DFT results

With r²SCAN+rVV10, we obtain for InCl3 adsorbed on the clean W(110) surface (coverage 0.88 per nm², reacted: split into In (on W) and 3 × Cl (on W), 3 In-Cl bonds opened) a shortest bond from adsorbate In to surface W of 2.80 Å and a shortest bond from adsorbate Cl to surface W of 2.48 Å.
Calculations on formation of the O⁺ fragment ion from gaseous HCOCl⁺ by neutral loss of CHCl with ωB97M-V//ωB97X-D3(BJ) (remark: not checked against measurements; a ground state's spin is unsure) yield a dissociation energy at 0 K of 10.19 eV.
Calculations on HF2⁻ attack with Si–N bond breaking at the Si(NH2)2-NH site of a Si(NH2)2NH(SiH2NH)2 ring cluster representing silicon nitride in aqueous medium (associative attack at 1 molar etchant, with 3 more water molecules included explicitly) with ωB97M-V/SMD//B3LYP-D4 (remark: this method missed its lab check) yield a Gibbs energy of the reactant complex relative to the separated reactants (25 °C) of 21.5 kJ/mol, a Gibbs energy of the first transition state relative to the separated reactants (Si-F forms, 25 °C) of 34.1 kJ/mol, a Gibbs energy of the first intermediate relative to the separated reactants (adduct, 25 °C) of 2.9 kJ/mol, a Gibbs energy of the second intermediate relative to the separated reactants (adduct, 25 °C) of 47.1 kJ/mol, a Gibbs energy of the third intermediate relative to the separated reactants (adduct, 25 °C) of 15.9 kJ/mol and a Gibbs energy of the fourth transition state relative to the separated reactants (Si-N breaks, 25 °C) of 19.8 kJ/mol.
With r²SCAN+rVV10, we obtain for the 180° domain wall on (100) in polar orthorhombic (Pca21) ZrO2 (tetragonal mode not reversed, polar layers unshifted, strain ⊥ P: -1.5% along a, 0% along b) (remark: not checked against measurements) a wall energy of 208.1 mJ/m², a barrier for the whole wall to move one step (with oxygen staying in its cation tetrahedron) of 53.0 mJ/m², a change in polarization across the wall (with oxygen staying in its cation tetrahedron) of 112.0 μC/cm² and an expansion across the wall of 1 pm.
With r2SCAN meta-GGA, we obtain for a Ga atom (neighbours O at 1.79, 1.83 and 1.88 Å; H at 1.57 Å; nearest metal Ga at 3.00 Å; 1.57 Å from the defect) at interstitial H (charge -1; as H on metal; nearest metals Ga at 1.6 Å, In at 2.3 Å, Zn at 2.7 Å, Ga at 3.0 Å and Ga at 3.0 Å) in a-InGaZnO4 at a low density of 4.75 g/cm³ (remark: such values missed their lab check; a learned potential made the glass; usually not the lowest form at this charge; includes a lasting rearrangement of the glass) a quadrupole coupling C_Q of ⁷¹Ga of 21.7 MHz and a field-gradient asymmetry η of 0.81.
Calculations on a threefold-coordinated As with a dangling bond, bonded to one As, one Ga and one In, near the interface of Al2O3 on the As-terminated In0.5Ga0.5As(001) surface (1.4 Å into the In0.5Ga0.5As from interface 2, the lower As-terminated (001) face of In0.5Ga0.5As against Al2O3, total charge 0, reaction: As• + NH3 → As-NH2 + H) with HSE06 hybrid DFT (remark: one path at one site in one model; the bonds that change differ from those named; the released atom ends up bonded, not free; not checked against measurements) yield a forward barrier of 0.96 eV.
With RPBE//r²SCAN+rVV10, we obtain for the reaction La* + THF(g) → La(THF)* at a top La atom (originally bonded to 9 F) on LaF3 (0001) surface (1.33 nm² slab cell) (remark: not checked against measurements) a reaction energy of the ligand's uptake of -0.07 eV.
Calculations on the initial uptake of HfCl4 after the inhibitor acetylacetone (enol) (100 Pa; a layer with a one-molecule gap in each cell wherever it stays) on clean (001) surface of C54-phase TiSi2 compared with an amorphous SiO2 surface bearing 4.1 OH/nm² (10 Pa precursor partial pressure) with transition-state theory on optB88-vdW//r²SCAN+rVV10 (no better than guessing on published processes) (remark: r2SCAN+rVV10 missed its lab check on sticking probabilities; first steps on ideal surfaces, not a film's selectivity; one patch of a glass that a learned potential made; the slab has a lower form; this approach missed its lab check on selectivity; uptake on TiSi2(001) may be too high) yield a log10 of the uptake rate on TiSi2(001) over that on SiO2 (150 °C) of 0.0, a log10 of the uptake rate on TiSi2(001) over that on SiO2 (250 °C) of 0.0 and a log10 of the uptake rate on TiSi2(001) over that on SiO2 (350 °C) of 0.1.
With r²SCAN+rVV10, we obtain for the band of the umbrella of SiH3 bonded to Ge (2 modes per cell) at the reacting site after the step Si2H6(g) → SiH3* + SiH3* (at the two atoms of one dimer (bare Ge and bare Ge)) on otherwise H-terminated Ge(001)-2×1 (2.6 nm² per periodic cell) (remark: the product may have lower forms) a harmonic wavenumber of the band's lowest mode of 845 cm-1, a harmonic wavenumber of the band's highest mode of 861 cm-1, a harmonic wavenumber (as seen by a field normal to the surface) of 861 cm-1 and a harmonic wavenumber (as seen by a field parallel to the surface) of 845 cm-1.
Calculations on an isolated pair of neutral B and Sr atoms (lowest electronic state found, the interaction energy over the bare nuclei's repulsion) with scalar-relativistic r²SCAN (remark: not checked against measurements) yield a screening function (0.9 Å apart) of 0.0224, a screening function (1 Å apart) of 0.0158, a screening function (1.1 Å apart) of 0.0111, a screening function (1.2 Å apart) of 0.00790, a screening function (1.3 Å apart) of 0.00569 and a screening function (1.4 Å apart) of 0.00414.
With rev-vdW-DF2, we obtain for CH3OH(ad) on a Ru(0001) slab preloaded with 1.3 C5H4Et groups per nm² (slab cell with a surface area of 1.59 nm²) a net Bader charge on the adsorbate of -0.01 e, a work function change on adsorption of -0.29 eV and a highest harmonic wavenumber of the adsorbate of 3460 cm-1.
Calculations on F⁻-induced Si–O bond scission in the SiO2 model cluster Si(OH)3-OSi(OH)3 in water (associative attack at 1 molar etchant, with 3 more water molecules included explicitly) with r²SCAN-D4/SMD//B3LYP-D4 (remark: this method missed its lab check) yield a Gibbs energy of the reactant complex relative to the separated reactants (25 °C) of -17.8 kJ/mol, a Gibbs energy of the first transition state relative to the separated reactants (Si-F forms, 25 °C) of 15.0 kJ/mol, a Gibbs energy of the intermediate relative to the separated reactants (adduct, 25 °C) of 3.4 kJ/mol, a Gibbs energy of the second transition state relative to the separated reactants (Si-O breaks, 25 °C) of 39.9 kJ/mol and a Gibbs energy of the product complex relative to the separated reactants (25 °C) of 8.3 kJ/mol.
Calculations on La3ZrSb5 (P6_3/mcm) (r2SCAN-optimized geometry) with HSE06 + Boltzmann transport with a constant mean free path (remark: not checked against measurements; without dispersion, so weakly bound layers or chains may lie too far apart) yield a transverse orbital magnetoresistance Δρ/ρ (averaged over three axes, with field times mean free path at 100 T nm) of 3.4 %, a transverse orbital magnetoresistance Δρ/ρ (averaged over three axes, with field times mean free path at 1000 T nm) of 56 %, a longitudinal orbital magnetoresistance Δρ/ρ (averaged over three axes, with field times mean free path at 100 T nm) of 2.1 % and a longitudinal orbital magnetoresistance Δρ/ρ (averaged over three axes, with field times mean free path at 1000 T nm) of 27 %.
Calculations on the perfect 60° dislocation in ZnTe (F-43m) (Burgers vector 1/2⟨110⟩, line along ⟨110⟩, glide plane (111), core structure: glide set, with a 5/7 ring and a single period, dipole array with cores 21 Å apart) with dielectric-dependent r²SCAN hybrid on r²SCAN geometries (remark: the same calculation in HSE06 missed its lab check; the cell has little or no gap, so it may not be converged) yield a highest filled level above the bulk valence band (over both cores, with a bulk gap of 2.5 eV) of 0.82 eV and a lowest empty level above the bulk valence band (over both cores, with a bulk gap of 2.5 eV) of 1.35 eV.
Calculations on Ta in place of one Cu atom 1.2 Å below the Cu(110) surface with rev-vdW-DF2 yield a height of Ta above the clean surface's top atoms of -1.04 Å, a displacement of Ta from the lattice site of 0.12 Å, a distance from Ta to the nearest Cu of 2.57 Å, a Bader charge of Ta of 1.01 e and a largest displacement of a host atom of 0.16 Å.
With r²SCAN+rVV10//PBE0-D3(BJ), we obtain for the gas-phase reaction Al(CH3CH(CH2)CH3)2(EtCp) → AlH(CH3CH(CH2)CH3)(EtCp) + CH3C(CH2)CH3 (remark: the same calculation in ωB97M-V missed its lab check on main-group barriers) an activation enthalpy at 298 K (one step) of 119.0 kJ/mol.
Calculations on Ti on Si's site in Si2N2O (Cmc21) (in its lowest form at each charge) with r2SCAN meta-GGA (remark: not checked against measurements) yield a transition level above valence band (0/-1) of 3.92 eV, a pressure coefficient of the transition level's height above the valence band (0/-1) of 31 meV/GPa and a pressure coefficient of the transition level's depth below the conduction band (0/-1) of 35 meV/GPa.
Calculations on isopropanol adsorbed on a-Al2O3 with a surface OH coverage of 7.2 per nm² (lateral cell area 1.11 nm², under 10 Pa of gas) with transition-state theory on optB88-vdW//r²SCAN+rVV10 (remark: not checked against measurements; one patch of a glass that a learned potential made; the slab has a lower form) yield a log10 of the equilibrium fractional coverage by the intact molecule, ignoring reactions (250 °C) of -1.8.
With optB88-vdW//r²SCAN+rVV10, we obtain for the reaction [C6H5S]* + MoO2Cl2 → Cl* + [C6H5S]MoO2Cl at a full inhibitor layer of benzenethiol (bound by PhSH + NH2* → C6H5S* + NH3; 3.4 per nm²), less one molecule per cell, on a-Si3N4 surface bearing 4.3 NH2 groups and 4.3 NH groups per nm² (in-plane cell area 1.16 nm²) (remark: not checked against measurements; its edge-sharing tetrahedra may be unusually reactive; one patch of a glass that a learned potential made; the slab has a lower form) a transition-state energy (relative to the separated reactants) of 0.96 eV, an activation barrier (from the adsorbed state) of 2.03 eV, a reaction energy (from the separated reactants to the adsorbed products) of -0.79 eV and a reaction energy (from the separated reactants to the separated products) of 0.23 eV.
Calculations on TiO2:Al,Sb (rutile, 2 Al_Ti + 2 Sb_Ti in 8 f.u.) (lowest arrangement found, stress-free, space group Cmmm, the ideal rutile cell's axes a ≤ b, single domain at 0 K and fixed strain) with DFT-LDA (remark: the same calculation in r2SCAN+rVV10 missed its lab check; undoped rutile TiO2 comes out much too soft) yield a mean static permittivity of 38.5, a static permittivity along a of 22.8, a static permittivity along b of 22.8 and a static permittivity along c of 69.9.
With HSE06-D3(BJ)//r²SCAN+rVV10 with a CCSD(T) cluster correction, we obtain for the etch step H(g) → H (on the site's own Si), with the surface's Si-Si (the named bond) parted, which frees SiH2(OH)2 (the first reaction of H• near the Si-Si back bond of (*Si)SiH(OH)2) on Si(111), with one H on each top Si atom (1.15 nm² cell) (remark: this method missed its lab check on barriers; another bond may react more easily; semilocal DFT tends to lower or remove radicals' barriers) an activation barrier (from the adsorbed state) of 0.24 eV, a transition-state energy (relative to the separated reactants) of 0.35 eV and an overall barrier (largest rise from any state to a later one) of 0.35 eV.
With ωB97M-V/SMD//B3LYP-D4, we obtain for the aqueous cleavage of the Si-H bond of Si(SiH3)(PH2)(OH)-H (a cluster model of silicon with phosphorus) by HF (3 further explicit waters, etchant at 1 mol/L, associative path) (remark: this method missed its lab check; in ωB97M-V/SMD it lies below a neighboring minimum, so is no barrier from that side) a Gibbs energy of the first transition state relative to the separated reactants (Si-F forms and 2 H transfers, 25 °C) of 55.0 kJ/mol.
Calculations on regular O atom near the a-SiO2/a-InGaZnO4 interface (model 2) (6.4 Å into the amorphous InGaZnO4 from interface 2, total charge +1, reaction: O-H → H on another O, sought towards the channel's middle) with r2SCAN meta-GGA (remark: one path at one site in one model; may include a change elsewhere in the stack; the products have a lower arrangement; only H's modes are counted; not checked against measurements) yield a zero-point correction to the forward barrier (with hydrogen) of -0.137 eV, a zero-point correction to the forward barrier (with deuterium) of -0.097 eV, a zero-point correction to the reverse barrier (with hydrogen) of -0.140 eV, a zero-point correction to the reverse barrier (with deuterium) of -0.099 eV, a zero-point correction to the reaction energy (with hydrogen) of 0.003 eV and a zero-point correction to the reaction energy (with deuterium) of 0.002 eV.
Calculations on the gas-phase ligand-exchange reaction Zn(CH3)2 + SiH2Cl2 → Zn(CH3)Cl + SiH2ClCH3 with r²SCAN-D4//ωB97X-D3(BJ) (remark: not checked against measurements) yield an activation enthalpy at 298 K (from separated reactants, singlet path) of 87.2 kJ/mol.
Calculations on slip by 1/3[1-100] on (0001) in ZnS (P6_3mc) (cut through the narrowly spaced double layer, i.e. the glide set) with LDA on r²SCAN geometries (remark: not checked against measurements) yield a unstable stacking fault energy (relaxed only along the normal) of 876 mJ/m² and a fault energy after the whole slip (relaxed only along the normal) of -18.4 mJ/m².
With ωB97M-V/SMD//B3LYP-D4, we obtain for the aqueous reaction NH3 + Hf(OH)3(OHf(OH)3) → Hf(OH)3(NH2) + Hf(OH)4 (undissociated molecules at 1 mol/L in pure water, no explicit solvent) (remark: checked against only a few measurements) a Gibbs energy of reaction at 25 °C of 86.0 kJ/mol and an electronic energy of reaction of 91.9 kJ/mol.
With r2SCAN meta-GGA, we obtain for a Zn atom (bonded to 4 O; 2.57 Å from the defect) at interstitial H (charge -1; as a hydroxyl; nearest metals Zn at 2.4 Å, Zn at 2.4 Å, Zn at 2.6 Å, Zn at 2.7 Å and In at 2.7 Å) in amorphous InGaZnO_x (In/Ga/Zn molar ratio 1/3/6) (remark: not checked against measurements; a learned potential made the glass; it may ionize in a larger cell; metals trap two of the electrons, and in HSE06 such forms are almost never as stable as charge +1; without the cell's charged background, about 0.2 eV higher per unit of positive charge; with the core hole its sign may differ) an initial-state Zn 1s binding-energy shift (relative to its element's mean in the defect-free film) of 0.17 eV and an initial-state Zn 1s binding-energy shift (relative to the same atom without the defect) of -0.06 eV.
Calculations on a Ga vacancy near the interface of Al2O3 on GaN(0001) (6.1 Å into the GaN from interface 1, the Ga face, (0001), of GaN against Al2O3, at a site bonded to 4 N, Fermi level at the VBM of GaN, against α-Ga) with HSE06 hybrid DFT (remark: one site in one model; a broken-symmetry spin state; a hybrid's energy for a metal is a doubtful reference; not checked against measurements) yield a formation energy (charge +1) of 7.19 eV.
With PBEsol on r²SCAN+rVV10 geometries, we obtain for C_N substitutional defect at the 180° DW on (10-10) in wz-AlN (defect of charge -1 at the zigzag IDB*, one per 93 Å² of wall, crystal biaxially strained by +2% in the basal plane) (remark: not checked against measurements; uncorrected for its images' field, which can attract the wall) a binding energy to the wall (positive if they attract) of 0.026 eV and a size of its energy difference between the two domains of 0.000 eV.
With B2GP-PLYP-D3(BJ)//ωB97X-D3(BJ), we obtain for the gas-phase dissociative electron attachment e⁻ + In(NCO)3 → In(NCO)2 + NCO⁻ (remark: not checked against measurements) a thermochemical threshold energy at 0 K of 0.02 eV.
With r²SCAN+rVV10, we obtain for one CH4 molecule in organosilicate glass (SiCOH) with CH2 as a quarter of its bridges (modelled as Si32C16O48H32) (at one cell's bottleneck, in a ring of 8 Si, 2 C and 6 O atoms, centred 1.49 Å from the nearest atom of the undisturbed glass, closest contact H to H 2.07 Å) (remark: the glass is a bond-switching model) a length of the hop over the barrier of 5.1 Å, a largest net move of an atom of the glass in the hop over the barrier of 1.6 Å, a barrier of that single hop from its shallower side (at coarser settings) of 0.46 eV and a barrier of that single hop from its deeper side (at coarser settings) of 0.99 eV.
With ωB97M(2)//PBE0-D3(BJ), we obtain for the gas-phase reaction SiCl3(NEtMe) → SiHCl3 + MeN=CHMe (remark: not checked against measurements) a reaction enthalpy at 298 K of 149.9 kJ/mol.